formula & symmetry & system & method & result \\
\hline
Ca3LaSi8 & P-4m2 & Al substituting for Si (site 1 of 4), 6.25% Al & LDA & density of states within about 0.4 eV of the Fermi level 0.322 states/eV per atom \\
SnPtS2Se2 & P2/m & sheet, 2 layers & LDA & electron affinity 4.98 eV \\